{"compound": "Fe6IrSi", "space_group": "R-3m, #166", "system": "cell parameters taken from Fe6IrGa", "method": "r²SCAN", "density of states within about 0.2 eV of the Fermi level [states/eV per atom]": 0.611, "spin polarisation near the Fermi level [%]": -37.17, "shear modulus (Hill average) [GPa]": 56.73, "Young's modulus (Hill average) [GPa]": 151.8, "elastic constant C11 [GPa]": 278.0, "elastic constant C12 [GPa]": 118.1}